HfTiMn4 [F-43m], Mo substituting for Ti, 1 in 4 by revTPSS (remark: doubtful: it includes the strain energy of another functional's geometry) -> substitution energy E$_{sub}$ 0.95 eV
trigonal Bi$_2$VHf$_6$ [P31m, no. 157], Cd replacing Bi (Cd$_{Bi}$), on 1 of 6 sublattice sites by PBEsol -> substitution energy E$_{sub}$ 0.78 eV
orthorhombic CrMg$_2$SrN$_4$ [Pmn2$_1$, no. 31], O replacing N (O$_{N}$) (site 1 of 3), on 1 of 16 sublattice sites by r2SCAN+rVV10 -> net magnetic moment of the simulation cell (spin only) 1 Bohr magnetons, largest atomic spin magnetic moment 0.834 Bohr magnetons
tetragonal InPt$_6$W [P4/mmm, no. 123], neutral Pt-on-W antisite defect (Pt$_{W}$), cell size N$_{atoms}$ = 32 by HSE06 -> DOS within ~0.4 eV of E$_F$ 0.397 states/eV per atom
cubic Ni$_4$RhTa [F$\bar{4}$3m, no. 216], neutral Rh monovacancy (V$_{Rh}$), 24-atom cell, chemical potentials of the pure elements by revTPSS (remark: doubtful: it includes the strain energy of another functional's geometry) -> defect formation energy 3.17 eV
trigonal Ag$_3$Co$_5$Ti$_2$ [P3m1, no. 156] by PBEsol -> formation energy from the elements 0.27 eV/atom
tetragonal Al$_4$CoFe$_2$ [I4/mmm, no. 139], Sn replacing Al (Sn$_{Al}$), on 1 of 16 sublattice sites by optPBE-vdW (remark: doubtful: it includes the strain energy of another functional's geometry) -> substitution energy E$_{sub}$ 1.21 eV
hexagonal Cr$_2$W$_3$N$_5$ [P$\bar{6}$m2, no. 187], neutral N monovacancy (V$_{N}$) (next to 6 W), 40-atom cell, chemical potentials of the pure elements by r2SCAN -> defect formation energy 0.06 eV
RuAl2 [Fddd], V substituting for Ru, 1 in 8 by PBEsol -> calculated E$_{LUMO}$ − E$_{HOMO}$ 0.000 eV
La3CoGa3Ge2 [P-62m], (10-10) surface, 18.6 Å film by PBEsol -> surface energy γ 0.97 J m-2
Y2VO5 [C2/c] by PBEsol -> formation energy from the elements -3.17 eV/atom
TaNb5As2P4 [Cm], neutral O interstitial, 36-atom cell, from the pure elements by HSE06 (remark: doubtful: it includes the strain energy of another functional's geometry) -> defect formation energy -1.42 eV
rhombohedral GeSi$_7$ [R3m, no. 160], neutral Si monovacancy (V$_{Si}$) (site 7 of 14), cell size N$_{atoms}$ = 48 by r2SCAN -> maximum atomic displacement in the host lattice 2.058 angstrom
rhombohedral Ni$_2$FeGeO$_6$ [R3, no. 146], neutral Ge monovacancy (V$_{Ge}$), 40-atom cell, chemical potentials of the pure elements by PBEsol (remark: doubtful) -> defect formation energy 3.92 eV
Na2LaTlI6 [R3], neutral I vacancy (site 2 of 2), 30-atom cell, from the pure elements by HSE06 (remark: doubtful: it includes the strain energy of another functional's geometry) -> defect formation energy 3.22 eV
InAlS2 [C2/m], (110) surface, 5.1 Å film by PBEsol -> surface energy γ 0.22 J m-2